Relaxed structures from a DFT study of these cases:
- interstitial F in TiC (Fm-3m); F takes a site of C and pushes that atom out
- a neutral C vacancy in TiC (Fm-3m)
- F trapped at a vacancy of C in TiC (Fm-3m)
- a neutral Ti vacancy in TiC (Fm-3m); reconstructed, with host C displaced off the lattice sites
- F trapped at a vacancy of Ti in TiC (Fm-3m)
- F migration by the interstitial mechanism in TiC (Fm-3m); at rest F takes a site of C and pushes that atom out

They can include metastable forms, forms that only their symmetry keeps from distorting, and reference structures, such as a clean host or a free molecule. Many lattices were held, and may come from another functional. Learned potentials proposed many of the starting structures, and made any amorphous part.

A supercell (64 C, 1 F and 64 Ti atoms), relaxed in r2SCAN:
129
Lattice="0 8.6642 8.6642 8.6642 0 8.6642 8.6642 8.6642 0" pbc="T T T"
Ti 6.493 6.502 0.029
Ti 2.312 4.314 2.149
Ti 8.681 10.682 2.147
C 2.171 2.161 2.155
C 4.34 4.328 2.162
Ti 4.354 6.505 2.17
C 6.496 6.499 2.177
Ti 6.492 8.642 2.17
C 8.668 8.656 2.16
Ti 2.173 2.159 4.328
C 4.327 2.18 4.335
Ti 6.493 2.195 4.336
C 2.168 4.321 4.319
Ti 4.354 4.336 4.34
C 6.495 4.342 4.334
Ti 2.182 6.478 4.312
C 4.314 6.502 4.337
Ti 6.496 6.501 4.335
C 8.652 6.499 4.334
Ti 10.801 6.502 4.336
Ti 8.66 8.642 4.34
Ti 4.332 8.665 4.339
C 6.494 8.681 4.335
C 10.815 8.668 4.334
Ti 6.519 10.815 4.31
C 8.673 10.829 4.319
Ti 12.939 8.721 4.351
Ti 8.758 12.899 4.502
C 6.496 2.18 6.503
Ti 2.187 4.335 6.524
C 4.33 4.339 6.499
Ti 6.492 4.336 6.477
C 8.668 4.326 6.491
C 2.149 6.495 6.486
Ti 4.332 6.504 6.499
C 6.494 6.501 6.515
Ti 8.66 6.506 6.477
C 10.815 6.5 6.502
C 4.332 8.663 6.497
Ti 6.492 8.665 6.5
C 8.657 8.664 6.499
Ti 10.818 8.673 6.508
C 12.972 8.687 6.521
C 6.499 10.845 6.487
Ti 8.661 10.808 6.524
C 10.829 10.83 6.506
Ti 12.986 10.841 6.508
Ti 6.49 13.016 6.533
C 8.668 12.992 6.5
Ti 8.644 15.168 6.535
Ti 12.939 6.517 6.555
Ti 15.145 8.721 6.556
Ti 8.681 4.312 8.517
Ti 6.518 6.476 8.65
Ti 8.661 8.689 8.642
Ti 12.97 12.997 8.642
Ti 6.501 2.158 8.656
C 8.676 2.163 8.662
C 6.51 4.322 8.663
C 10.835 4.32 8.659
Ti 2.166 6.499 8.664
C 4.344 6.497 8.68
C 8.673 6.485 8.664
Ti 10.837 6.494 8.657
C 12.991 6.5 8.679
C 2.171 8.655 8.659
Ti 4.343 8.651 8.668
C 6.499 8.652 8.68
C 10.829 8.672 8.665
Ti 12.986 8.673 8.675
C 15.16 8.668 8.678
Ti 2.178 10.817 8.651
C 4.34 10.825 8.66
Ti 6.496 10.828 8.662
C 8.662 10.832 8.666
Ti 10.828 10.831 8.665
C 12.988 10.831 8.665
Ti 4.346 12.99 8.656
C 6.5 12.997 8.655
Ti 8.663 12.994 8.682
C 10.83 12.999 8.665
C 8.664 15.161 8.655
Ti 8.67 17.312 8.656
F 8.804 4.196 10.696
Ti 8.758 6.668 10.735
Ti 14.993 12.902 10.737
C 10.832 6.485 10.82
Ti 2.174 8.649 10.824
C 4.34 8.655 10.836
Ti 6.49 8.699 10.85
C 8.668 8.665 10.826
Ti 10.851 8.689 10.834
C 12.994 8.665 10.838
Ti 4.346 10.822 10.824
C 6.5 10.821 10.831
Ti 8.663 10.847 10.829
C 10.83 10.83 10.833
Ti 12.97 10.808 10.831
C 15.174 10.829 10.82
Ti 6.511 12.997 10.831
C 8.665 12.994 10.828
Ti 10.812 12.996 10.831
C 12.994 12.991 10.825
Ti 8.663 15.147 10.832
C 10.838 15.159 10.831
Ti 12.96 15.169 10.85
C 6.605 6.391 10.995
C 7.387 5.616 12.116
C 8.497 6.389 12.888
C 15.27 13.161 12.889
C 6.465 8.738 13.027
Ti 8.644 8.702 13.002
C 10.813 8.652 12.994
C 8.664 10.821 12.996
Ti 10.83 10.83 12.997
C 13.008 10.846 12.995
Ti 8.663 12.997 12.982
C 10.838 12.996 12.994
Ti 12.96 13.016 13.003
C 12.921 15.193 13.027
Ti 14.929 15.395 13.229
Ti 8.671 10.822 15.146
Ti 13.008 10.834 15.15
Ti 10.838 12.989 15.148
C 8.657 8.655 15.154
Ti 10.826 8.653 15.151
C 10.835 10.824 15.154
C 13.004 13.002 15.154
C 15.13 15.193 15.236

A supercell (63 C, 1 F and 64 Ti atoms), relaxed in r2SCAN:
128
Lattice="0 8.6642 8.6642 8.6642 0 8.6642 8.6642 8.6642 0" pbc="T T T"
Ti 0.001 0.001 0.002
Ti 4.326 4.327 0.004
F 2.165 2.166 2.166
C 4.319 4.319 2.166
Ti 6.511 4.344 2.167
Ti 4.344 6.512 2.167
C 6.497 6.498 2.166
C 8.676 8.677 2.166
Ti 4.326 0.004 4.327
C 4.319 2.166 4.319
Ti 6.511 2.167 4.344
Ti 0.004 4.327 4.327
C 2.165 4.319 4.319
Ti 4.33 4.33 4.33
C 6.499 4.333 4.333
Ti 8.662 4.333 4.334
Ti 2.166 6.512 4.344
C 4.332 6.499 4.333
Ti 6.499 6.499 4.335
C 8.663 6.497 4.333
Ti 4.333 8.663 4.334
C 6.497 8.663 4.333
Ti 8.668 8.669 4.328
C 10.83 8.677 4.319
C 8.677 10.83 4.319
Ti 10.833 10.834 4.468
C 6.497 2.166 6.498
C 4.332 4.332 6.5
Ti 6.499 4.335 6.5
C 8.663 4.333 6.497
C 2.165 6.498 6.498
Ti 4.335 6.499 6.5
C 6.498 6.498 6.499
Ti 8.662 6.498 6.499
C 10.829 6.498 6.498
C 4.332 8.663 6.497
Ti 6.498 8.662 6.499
C 8.664 8.664 6.5
Ti 10.83 8.655 6.512
C 12.996 8.663 6.499
C 6.497 10.83 6.498
Ti 8.654 10.831 6.512
C 10.83 10.83 6.494
Ti 13.008 10.831 6.512
C 8.662 12.996 6.499
Ti 10.831 13.008 6.512
C 8.676 2.166 8.677
Ti 4.333 4.333 8.663
C 6.497 4.333 8.664
Ti 8.668 4.327 8.669
C 10.83 4.319 8.678
C 4.332 6.497 8.664
Ti 6.498 6.498 8.663
C 8.664 6.499 8.665
Ti 10.83 6.511 8.655
C 12.996 6.499 8.663
C 2.165 8.676 8.677
Ti 4.327 8.669 8.669
C 6.499 8.664 8.665
Ti 8.663 8.663 8.664
C 10.829 8.662 8.662
Ti 12.996 8.662 8.663
C 15.16 8.663 8.663
C 4.318 10.83 8.678
Ti 6.511 10.831 8.655
C 8.662 10.83 8.662
Ti 10.831 10.831 8.676
C 12.997 10.83 8.663
Ti 15.148 10.829 8.652
C 6.498 12.996 8.663
Ti 8.662 12.997 8.663
C 10.829 12.997 8.663
Ti 10.828 15.148 8.652
C 8.662 15.16 8.663
C 8.677 4.318 10.83
Ti 10.833 4.468 10.834
C 6.497 6.498 10.83
Ti 8.654 6.511 10.831
C 10.829 6.494 10.83
C 4.318 8.677 10.83
Ti 6.511 8.655 10.831
C 8.662 8.662 10.83
Ti 10.831 8.675 10.832
C 12.996 8.663 10.83
Ti 15.148 8.652 10.829
Ti 4.468 10.834 10.834
C 6.493 10.83 10.83
Ti 8.675 10.831 10.832
C 10.83 10.83 10.83
Ti 12.984 10.829 10.829
C 15.166 10.83 10.83
Ti 17.191 10.826 10.826
C 8.662 12.997 10.83
Ti 10.828 12.985 10.829
C 12.997 12.998 10.83
Ti 15.148 13.005 10.829
Ti 8.651 15.148 10.829
Ti 13.005 15.148 10.83
C 10.829 15.166 10.83
Ti 10.826 17.192 10.826
C 8.662 6.499 12.997
C 6.498 8.663 12.997
Ti 8.662 8.662 12.997
C 10.829 8.663 12.997
C 8.662 10.83 12.998
Ti 10.828 10.829 12.985
C 12.997 10.83 12.998
Ti 15.148 10.829 13.006
C 10.829 12.998 12.998
Ti 12.996 12.996 12.997
C 15.16 12.996 12.996
Ti 10.829 15.148 13.005
C 12.995 15.16 12.996
Ti 15.161 15.161 12.998
Ti 10.828 8.652 15.148
Ti 8.651 10.829 15.148
Ti 13.005 10.829 15.149
Ti 10.829 13.005 15.149
C 8.662 8.663 15.161
C 10.83 10.83 15.167
C 12.995 12.996 15.161
Ti 15.161 12.997 15.162
Ti 12.997 15.161 15.162
C 15.161 15.161 15.162
Ti 17.324 15.16 15.161
Ti 15.16 17.325 15.161
Ti 10.826 10.826 17.192
Ti 15.16 15.16 17.325

A supercell (64 C, 1 F and 63 Ti atoms), relaxed in r2SCAN:
128
Lattice="0 8.6642 8.6642 8.6642 0 8.6642 8.6642 8.6642 0" pbc="T T T"
Ti 2.227 2.228 0.001
C 0.527 0.528 0.198
C 8.136 8.137 0.199
C 2.163 2.164 2.172
Ti 4.349 2.182 2.176
Ti 2.181 4.35 2.176
C 4.331 4.332 2.174
Ti 6.483 4.316 2.175
Ti 4.315 6.484 2.176
C 6.499 6.5 2.173
C 4.335 2.167 4.337
Ti 6.499 2.165 4.336
C 2.166 4.336 4.337
Ti 4.332 4.333 4.342
C 6.497 4.329 4.338
Ti 8.664 4.335 4.331
Ti 2.164 6.5 4.336
C 4.328 6.497 4.338
Ti 6.503 6.504 4.33
C 8.662 6.511 4.32
Ti 10.817 6.511 4.319
Ti 4.335 8.664 4.331
C 6.51 8.662 4.32
C 10.816 8.666 4.319
Ti 6.511 10.818 4.319
C 8.665 10.816 4.319
Ti 10.825 10.826 4.331
Ti 8.664 8.665 4.462
C 6.523 2.142 6.508
Ti 8.671 2.273 6.476
C 4.331 4.332 6.503
Ti 6.492 4.34 6.505
C 8.667 4.313 6.504
C 2.141 6.524 6.508
Ti 4.339 6.493 6.505
C 6.493 6.494 6.505
Ti 8.662 6.495 6.51
C 10.832 6.497 6.496
Ti 2.272 8.672 6.476
C 4.312 8.668 6.504
Ti 6.494 8.662 6.51
C 8.665 8.666 6.486
Ti 10.832 8.666 6.513
C 13.016 8.661 6.504
Ti 15.056 8.656 6.473
C 6.497 10.833 6.496
Ti 8.665 10.833 6.513
C 10.835 10.835 6.504
Ti 12.988 10.836 6.505
C 8.661 13.017 6.504
Ti 10.835 12.989 6.505
Ti 8.655 15.057 6.473
C 8.716 1.939 8.687
Ti 4.331 4.332 8.665
C 6.512 4.316 8.665
C 10.838 4.337 8.662
Ti 12.996 4.332 8.662
Ti 8.678 4.363 8.665
C 4.315 6.513 8.665
Ti 6.494 6.495 8.663
C 8.666 6.479 8.664
Ti 10.825 6.503 8.663
C 12.991 6.49 8.662
Ti 12.965 8.65 8.67
C 15.389 8.611 8.685
C 1.938 8.716 8.687
Ti 4.362 8.679 8.665
C 6.478 8.667 8.664
Ti 8.662 8.663 8.665
C 10.849 8.662 8.663
C 4.337 10.839 8.662
Ti 6.502 10.825 8.663
C 8.661 10.849 8.663
Ti 10.832 10.833 8.664
C 13.012 10.815 8.665
Ti 15.155 10.838 8.671
C 6.489 12.991 8.662
Ti 8.649 12.965 8.67
C 10.814 13.013 8.665
Ti 10.837 15.155 8.671
C 8.611 15.391 8.685
Ti 8.68 2.269 10.841
Ti 6.489 4.338 10.824
C 8.669 4.305 10.827
Ti 4.337 6.49 10.824
C 6.494 6.495 10.824
Ti 8.661 6.498 10.814
C 10.83 6.498 10.831
Ti 15.063 8.647 10.843
Ti 2.268 8.681 10.841
C 4.304 8.67 10.827
Ti 6.498 8.661 10.814
C 8.664 8.664 10.822
Ti 10.83 8.666 10.819
C 13.023 8.658 10.825
C 6.497 10.831 10.831
Ti 8.665 10.831 10.819
C 10.833 10.834 10.824
Ti 12.99 10.838 10.825
C 15.193 10.799 10.816
C 8.658 13.024 10.825
Ti 10.837 12.99 10.825
C 12.995 12.996 10.824
Ti 8.646 15.064 10.843
C 10.798 15.194 10.816
Ti 8.664 8.664 12.862
Ti 8.664 4.332 12.993
Ti 6.494 6.495 12.989
C 8.662 6.503 13.008
Ti 4.331 8.665 12.993
C 6.503 8.663 13.008
C 10.822 8.665 13.007
C 8.665 10.823 13.007
Ti 10.832 10.833 12.992
C 12.998 10.83 12.99
C 10.83 12.999 12.99
Ti 12.995 12.996 12.988
C 15.162 12.994 12.99
C 12.993 15.162 12.99
F 8.662 8.663 15.026
C 10.818 10.819 15.16
Ti 13.014 10.843 15.152
Ti 10.842 13.014 15.152
C 12.996 12.997 15.152
Ti 15.15 12.978 15.151
Ti 12.977 15.151 15.151
C 15.174 15.175 15.161
Ti 15.1 15.101 17.325
